## freestanding (-101)-oriented monoclinic Hf0.5Zr0.5O2 (P21/c) thin film with a thickness of 8 cation layers, alternating Hf and Zr planes, bare surfaces
HSE06 on r²SCAN+rVV10 geometries results
remark: this method missed its lab check; the k-mesh can miss a band edge
ionization energy from the bulk VBM averaged over both surfaces: 7.37 eV

## a free-standing (100) film of 6 cation layers cut from polar orthorhombic (Pca21) ZrO2, polar axis c, with 3 H2O taken up on each face per 26 Å² cell
one-shot HSE06 on r²SCAN+rVV10 orbitals and geometries results
remark: this method missed its lab check; some molecules are loosely bound and turn easily; sensitive to the arrangement of H; the k-mesh can miss a band edge
ionization energy (IE) from the bulk VBM to the higher of the two faces' vacuum levels: 7.31 eV
ionization energy (IE) from the bulk VBM to the lower of the two faces' vacuum levels: 7.27 eV

## a free-standing (100) film of 6 cation layers cut from antipolar orthorhombic (Pbca) HfO2, indexed on a 10.0 × 5.2 × 5.0 Å cell, with 3 H2O taken up on each face per 26 Å² cell
r²SCAN+rVV10 results
remark: not checked against measurements; some molecules are loosely bound and turn easily; sensitive to the arrangement of H; the k-mesh can miss a band edge
IP (average of both sides): 7.86 eV
depth of the conduction band minimum below the vacuum level, averaged over both faces: 2.86 eV
computed VBM–CBM gap (counting any surface states): 5.0 eV